DFT results

Within HSE06, Al_Zr defect near the interface between amorphous ZrO$_2$ and the amorphous Al$_2$O$_3$ beneath it (site in the amorphous ZrO$_2$ film, 1.3 Å off interface 1, CN = 7 (O)) (remark: one site in one model; involves a charge at which the stack's own anions bond to each other; not converged with the cell's size; this method missed its lab check) is found to have a (+2/+1) charge transition level above the a-ZrO$_2$ VBM of 1.10 eV, a trap level (+2/+1) below E$_C$ of a-ZrO$_2$ of 3.97 eV, a (+2/+1) charge transition level above the a-Al$_2$O$_3$ VBM of 1.14 eV, a trap level (+2/+1) below E$_C$ of a-Al$_2$O$_3$ of 4.30 eV, a (+1/-1) charge transition level above the a-ZrO$_2$ VBM of 1.74 eV and a trap level (+1/-1) below E$_C$ of a-ZrO$_2$ of 3.32 eV.
Within TASK, V_O + 2 H near the a-ZrO$_2$/a-SiO$_2$ interface (at a depth of 1.2 Å in amorphous ZrO$_2$ from interface 1) (remark: one site in one model; the passivant doesn't stay bonded at the defect; the defect moves or rebonds away from this site; a nearby site is lower; a lower state of another sort isn't counted; the same calculation in HSE06 missed its lab check) is found to have a (+4/+2) charge transition level above the a-ZrO$_2$ VBM of 2.43 eV.